r²SCAN predicts that a (11-20)-oriented MgSiN2 surface (P3m1) (4.7 Å thick film) (remark: doubtful: it includes the strain energy of another functional's geometry) has a surface energy of 1.4 J/m². GGA-PBE gives a (10-10)-oriented AuCuSn2 surface (P-3m1) (14.9 Å thick film) a surface energy of 0.6 J/m². GGA-PBE gives a (100)-oriented BiSbSe3 surface (Pnma) (11.6 Å thick film) a surface energy of 0.0 J/m². GGA-PBEsol predicts that the (111) surface of fluorite-type CoSi2 (Fm-3m) (18.4 Å film) has a surface energy of 1.7 J/m². GGA-PBEsol predicts that a (110)-oriented half-Heusler MnPtSb surface (4.4 Å thick film) (remark: doubtful: it includes the strain energy of another functional's geometry) has a surface energy of 1.3 J/m². GGA-PBEsol gives the (100) surface of Ti3Cr2N5 (C2/m) (12.8 Å film) a surface energy of 2.7 J/m². GGA-PBEsol gives the (110) surface of In2PAs (I-42d) (8.6 Å film) (remark: doubtful: it includes the strain energy of another functional's geometry) a surface energy of 0.6 J/m². LDA predicts that a (110)-oriented TiNbGe4 surface (F222) (6.5 Å thick film) (remark: doubtful: it includes the strain energy of another functional's geometry) has a surface energy of 1.7 J/m².